As on Al's site in alpha-Al2O3 (R-3c) (net spin 1 μB at charge -3 and 0 μB at charge -4, in a metastable form at charge -3) was studied in DD-r2SCAN + one-dimensional multiphonon theory with HSE06 coupling (remark: one charge is never the lowest (negative U); an unsure charge correction; the carrier changes its orbital on the way; other routes probably dominate; the repulsion is overstated; such values missed their lab check badly, and real capture can be far faster), where its direct multiphonon capture cross-section at 300 K (electron capture at charge -3) equals 7.1e-24 cm². Within HISS + one-dimensional multiphonon theory with HSE06 coupling, Mg on Ga's site next to a vacancy of N in wurtzite GaN (P63mc) (net spin 1 μB at charge +1 and 0 μB at charge 0) (remark: one charge is never the lowest (negative U); other routes probably dominate; such values missed their lab check badly, and real capture can be far faster) is found to have a direct multiphonon capture cross-section at 300 K (electron capture at charge +1) of 2.3e-21 cm². Within HSE06 + one-dimensional multiphonon theory, Sb on La's site in hexagonal La2O3 (P-3m1) (net spin 1 μB at charge -1 and 0 μB at charge -2, in a metastable form at charge -1) (remark: one charge is never the lowest (negative U); depends on where the coupling is taken; such values missed their lab check badly, and real capture can be far faster) is found to have a direct multiphonon capture cross-section at 300 K (electron capture at charge -1) of 3.5e-18 cm², a direct multiphonon capture cross-section at 150 K (electron capture at charge -1) of 1.9e-19 cm², a direct multiphonon capture cross-section at 450 K (electron capture at charge -1) of 2e-17 cm², a direct multiphonon capture coefficient at 300 K (electron capture at charge -1) of 4e-11 cm³/s and an activation energy of the capture cross-section near 300 K (electron capture at charge -1) of 0.12 eV. The Lu_Hf-V_O complex in m-hafnium oxide (O site type: 3 × Hf at mean 2.08 Å, spin polarization 0 μB at q = +1 and 1 μB at q = 0, metastable minimum used for q = 0) was studied in r2SCAN + one-dimensional multiphonon theory with HSE06 coupling (remark: from an extrapolated curve; near or past the s-wave limit, so it only shows fast capture; such values missed their lab check badly, and real capture can be far faster), where its direct multiphonon capture cross-section at 300 K (electron capture at charge +1) equals 4.8e-14 cm².